DFT results

## W<sub>2</sub>MoN<sub>3</sub> (P-6m2, No. 187), substitutional Sb on the W site (Sb<sub>W</sub>), 1 in 8
DFT (PBEsol) results
density of states within about 0.4 eV of the Fermi level: 0.317 states/eV per atom

## 1T-platinum(IV) selenide, ultrathin sheet, 4 layers
DFT (PBE) results
remark: doubtful
density of states within about 0.2 eV of the Fermi level: 0.170 states/eV per atom

## B2 TiZn
DFT (PBEsol) results
formation energy: -0.21 eV/atom

## Ag (R-3m), (11-20) surface, 7.2 Å film
r2SCAN+rVV10 results
density of states within about 0.2 eV of the Fermi level: 0.231 states/eV per atom